| Crystal | Space group | Case | Method | Remark | Result |
|---|---|---|---|---|---|
| skutterudite Os4LaAs12 | - | at the r2SCAN equilibrium geometry | r²SCAN + SOC + Boltzmann transport with a constant mean free path | not checked against measurements | transverse orbital magnetoresistance Δρ/ρ (averaged over three axes, with field times mean free path at 100 T nm) 1.1 %; transverse orbital magnetoresistance Δρ/ρ (averaged over three axes, with field times mean free path at 1000 T nm) 35 %; longitudinal orbital magnetoresistance Δρ/ρ (averaged over three axes, with field times mean free path at 100 T nm) 0.42 %; longitudinal orbital magnetoresistance Δρ/ρ (averaged over three axes, with field times mean free path at 1000 T nm) 11 % |
| reaction Rh(acac)2* + O* → Rh(acac)* + CH3C(O)2CHC(CH3)O* on Rh(111) | - | acac: acetylacetonate | harmonic transition-state theory on RPBE//rev-vdW-DF2 | close to its periodic image, so may depend on the cell's size; DFT didn't follow the whole path | log10 of the forward rate constant in s⁻¹ (200 °C, per site at unit coverages) -5.2; log10 of the forward rate constant in s⁻¹ (300 °C, per site at unit coverages) -1.7; log10 of the forward rate constant in s⁻¹ (400 °C, per site at unit coverages) 0.8; log10 of the backward rate constant in s⁻¹ (300 °C, per site at unit coverages) 4.4 |
| InGaZnO4 quenched into the amorphous state at 270 K ps⁻¹ | - | Zn atom (bonded to 4 O at 1.91 to 2.07 Å), quenched sample no. 6, free of defects | HSE06 on r²SCAN geometries | such values missed their lab check; a learned potential made the glass | quadrupole coupling C_Q of ⁶⁷Zn -15.1 MHz |
| clean (100)-oriented TiN surface | - | C atom (bonded to 2 H, C and Ga, and to Ti of the surface; one of 2 alike) of intact adsorbed GaEt3, surface concentration Γ = 0.86 nm⁻² | r²SCAN ΔSCF on r²SCAN+rVV10 geometries | not checked against measurements | initial-state part of the C 1s shift (relative to C bonded to 2 H, C and Ga in gaseous GaEt3, after adding the adsorbate-free surface's work function) -0.09 eV |
| monoclinic ZrO2 | #14 | carbon interstitial | r2SCAN meta-GGA | the spin is unsure; a lower state may be missing | unpaired electrons (charge +4) 0.0; unpaired electrons (charge +2) 0.0; unpaired electrons (charge +1) 1; unpaired electrons (charge 0) 0.0; local moment on the C atom (charge +1, in its PAW sphere) 0.34 μB |
| hydroxylated (101) surface of α-cristobalite SiO2, 4.9 OH nm⁻², all single silanols | - | reaction O-MoCl4* + MeOH → O-MoCl3(OMe)* + HCl (co-reactant's ligand exchange; following O-H* + MoCl5 → O-MoCl4* + HCl; the grafted Mo is bonded to one O of the surface), cell cross-section 1.63 nm² parallel to the surface | rev-vdW-DF2//r²SCAN+rVV10 | not checked against measurements | adsorption energy before reaction (negative if bound) -1.06 eV; reaction energy (from the separated reactants to the separated products) 0.10 eV; reaction energy (from the separated reactants to the separated products, at the best site found) -0.46 eV; reaction energy (from the separated reactants to the adsorbed products, before desorption) -0.45 eV; desorption energy of the gaseous product 0.55 eV |
| gas-phase dissociative ionization e⁻ + InMe(OH2) → In(OH2)⁺ + CH3 + 2 e⁻ | - | - | PBE0-D3(BJ)//ωB97X-D3(BJ) | not checked against measurements | thermochemical threshold energy at 0 K 7.30 eV |
| 3C-SiC | #216 | vacancy on the carbon sublattice, 3C polytype, charge +1, spin 1/2, about Cs symmetry, nucleus: Si with 4 C at 1.88 to 1.89 Å, 3.03 Å from the atom with the most spin, mean of 4 alike | r²SCAN on HSE06 geometries | the isotropic part lacks core polarization | isotropic ²⁹Si hyperfine coupling a -11.4 MHz; axial ²⁹Si hyperfine coupling b (A∥ = a + 2b) -1.36 MHz |
| p(2×2) asymmetric-dimer reconstruction of clean Si(100) | - | surface Si atom (bonded to 3 Si, and to N of the adsorbate; 0.2 Å below the adsorbate-free surface's top heavy atom) beside the adsorbed product of the step SiMe3(NMe2) → SiMe3* + NMe2*, surface concentration Γ = 0.85 nm⁻² | r²SCAN ΔSCF on r²SCAN+rVV10 geometries | its lab check passed, but had no case like this; the product may have lower forms | core-level Si 2p3/2 binding energy (from the vacuum level of the adsorbate-free surface, calibrated to one measured line) 104.69 eV; core-level Si 2p3/2 binding-energy shift (relative to the substrate's own line) 0.44 eV; initial-state part of the Si 2p3/2 shift (relative to the substrate's own line) 0.16 eV; final-state (screening) part of the Si 2p3/2 shift (relative to the substrate's own line) 0.28 eV |
| the reaction IrF* → Ir* + F* on Ir(111) precovered with 3.9 CO per nm² | - | 1.03 nm² cell | harmonic transition-state theory on optB88-vdW//rev-vdW-DF2 | the same calculation in rev-vdW-DF2 missed its lab check on clean surfaces' barriers | log10 of the forward rate constant in s⁻¹ (200 °C) -1.3; log10 of the forward rate constant in s⁻¹ (300 °C) 1.2; log10 of the forward rate constant in s⁻¹ (400 °C) 3.0 |
| Al(N(CH3)2)3 adsorbed on Al-terminated θ-CuAl2(001) | - | - | rev-vdW-DF2 | this method missed its lab check on binding energies | harmonic free energy of adsorption at 10 Pa (200 °C) -1.16 eV; harmonic free energy of adsorption at 10 Pa (300 °C) -0.86 eV; harmonic free energy of adsorption at 10 Pa (400 °C) -0.55 eV |
| monoclinic HfO2 | P21/c | vacancy of Hf, net spin 1 μB at charge -1 and 0 μB at charge -2, in a metastable form at charge -2 | HISS | one charge is never the lowest (negative U) | mass-weighted displacement ΔQ between the charge states (-1/-2) 5.73 amu^½ Å; largest displacement of an atom between the charge states (-1/-2) 0.88 Å |